{"formula": "BaMn2O(PO4)2", "sg": "C2", "xc": "r²SCAN+U", "remark": "the magnetic order is undecided", "net magnetic moment μ [Bohr magnetons per atom]": 0.57}